At the r2SCAN level, orthorhombic Rb2PdS2 (Immm) (uniaxial ε_[100] = +1%, ε⊥ = 0) shows a mean distance to the nearest neighbour of 2.796 Å, a shortest distance from S to its first shell of neighbours of 2.398 Å and a longest distance from S to its first shell of neighbours of 2.398 Å.

At the r2SCAN level, BaSr2CaTe4 (P2/m) (+1% biaxial strain in the (100) plane, other dimensions held) shows a mean distance to the nearest neighbour of 3.356 Å, a shortest distance from Te to its first shell of neighbours of 3.327 Å and a longest distance from Te to its first shell of neighbours of 3.447 Å.

At the r2SCAN level, B2 MnPd (Pm-3m) (+2.4% biaxial strain in the (001) plane, other dimensions held) (remark: not the ground state) shows a mean distance to the nearest neighbour of 2.737 Å, a shortest distance from Pd to its first shell of neighbours of 2.737 Å and a longest distance from Pd to its first shell of neighbours of 2.737 Å.

According to rVV10, GeTe2 (I4/mmm) (on the lattice of SnTe2) has a mean distance to the nearest neighbour of 2.888 Å and a mean distance from the Ge site to its 5 nearest neighbours of 3.076 Å.

At the r2SCAN level, rhombohedral In5Al2As4Bi3 (R3m) (lattice fixed to that of In5Al2As4Sb3) shows a mean distance to the nearest neighbour of 2.626 Å and a mean distance from the Bi site to its 4 nearest neighbours of 2.769 Å.

At the r2SCAN level, KLaS2 (R-3m) (+3% uniaxial strain along [1-100], other dimensions held) shows a mean distance to the nearest neighbour of 3.015 Å, a shortest distance from S to its first shell of neighbours of 2.926 Å and a longest distance from S to its first shell of neighbours of 3.340 Å.

According to r2SCAN+D3(BJ), trigonal HfSSe (P3m1) ((0001) biaxial strain, ε∥ = -4.5%, ε⊥ = 0) has a mean distance to the nearest neighbour of 2.540 Å, a shortest distance from Se to its first shell of neighbours of 2.624 Å and a longest distance from Se to its first shell of neighbours of 2.624 Å.

According to r2SCAN, MgCdMo2N4 (P-3m1) (on the lattice of MgZnMo2N4) has a mean distance to the nearest neighbour of 2.122 Å and a mean distance from the Cd site to its 6 nearest neighbours of 2.321 Å.

At the r2SCAN level, Heusler HfPd2Sn (lattice fixed to that of TiPd2Sn) shows a mean distance to the nearest neighbour of 2.782 Å and a mean distance from the Hf site to its 8 nearest neighbours of 2.782 Å.

According to r2SCAN, tetragonal HfFeNiSi2 (I-4m2) (uniaxial ε_[001] = -2.4%, ε⊥ = 0) has a mean distance to the nearest neighbour of 2.345 Å, a shortest distance from Si to its first shell of neighbours of 2.216 Å and a longest distance from Si to its first shell of neighbours of 2.276 Å.

At the HSE06 level, trigonal BaCoAsO6 (P312) (lattice fixed to that of BaRhAsO6) shows a mean distance to the nearest neighbour of 1.946 Å and a mean distance from the Co site to its 6 nearest neighbours of 1.869 Å.

At the r2SCAN level, tetragonal Ta4FeCo (I422) (under +3% shear between [110] and [001]) shows a mean distance to the nearest neighbour of 2.557 Å, a shortest distance from Ta to its first shell of neighbours of 2.559 Å and a longest distance from Ta to its first shell of neighbours of 3.248 Å.

According to r2SCAN, rhombohedral ordered GaP0.125As0.625Sb0.25 (R3m) (lattice fixed to that of Al8PAs5Sb2) has a mean distance to the nearest neighbour of 2.467 Å and a mean distance from the Ga site to its 4 nearest neighbours of 2.504 Å.

At the HSE06 level, orthorhombic YSc2GaN4 (Pmm2) (lattice fixed to that of YIn2GaN4) shows a mean distance to the nearest neighbour of 2.082 Å and a mean distance from the Sc site to its 4 nearest neighbours of 2.126 Å.

At the PBEsol level, Mg2Pb3 (R-3m) (+2.4% shear strain between [0001] and [11-20]) shows a mean distance to the nearest neighbour of 3.170 Å, a shortest distance from Pb to its first shell of neighbours of 3.155 Å and a longest distance from Pb to its first shell of neighbours of 3.663 Å.

According to r2SCAN, monoclinic K2Tl3InCl6 (C2) (lattice fixed to that of K2Tl3InBr6) has a mean distance to the nearest neighbour of 3.153 Å and a mean distance from the Cl site to its 6 nearest neighbours of 3.330 Å.

According to HSE06, monoclinic Y2C3N6 (C2/m) ((001) biaxial strain, ε∥ = -4.5%, ε⊥ = 0) has a mean distance to the nearest neighbour of 1.405 Å, a shortest distance from C to its first shell of neighbours of 1.195 Å and a longest distance from C to its first shell of neighbours of 1.232 Å.

According to r2SCAN, rhombohedral ordered In0.2Al0.8As0.2Sb0.8 (R3m) (lattice fixed to that of GaAl4AsSb4) has a mean distance to the nearest neighbour of 2.595 Å and a mean distance from the In site to its 4 nearest neighbours of 2.672 Å.

According to PBEsol, tetragonal TiIn (P4/mmm) (lattice fixed to that of MnIn) has a mean distance to the nearest neighbour of 2.820 Å and a mean distance from the Ti site to its 12 nearest neighbours of 2.847 Å.

According to r2SCAN, trigonal SnGeSi (P-3m1) (under +5.4% shear between [11-20] and [1-100]) has a mean distance to the nearest neighbour of 2.459 Å, a shortest distance from Ge to its first shell of neighbours of 2.399 Å and a longest distance from Ge to its first shell of neighbours of 2.610 Å.

At the r2SCAN level, VTaP2 (Imm2) (on the lattice of VMoP2) shows a mean distance to the nearest neighbour of 2.395 Å and a mean distance from the Ta site to its 6 nearest neighbours of 2.467 Å.

According to HSE06, scheelite-type BaWO4 (I41/a) (under +1.2% shear between [110] and [001]) has a mean distance to the nearest neighbour of 1.937 Å, a shortest distance from W to its first shell of neighbours of 1.776 Å and a longest distance from W to its first shell of neighbours of 1.777 Å.

According to r2SCAN, trigonal BaMgPd2Cd2 (P-3m1) (lattice fixed to that of BaMgPd2Zn2) has a mean distance to the nearest neighbour of 2.761 Å and a mean distance from the Cd site to its 7 nearest neighbours of 2.738 Å.

According to r2SCAN+rVV10, trigonal Cd2MnI6 (P-31m) (lattice fixed to that of Ca2MnI6) has a mean distance to the nearest neighbour of 2.973 Å and a mean distance from the Cd site to its 6 nearest neighbours of 3.032 Å.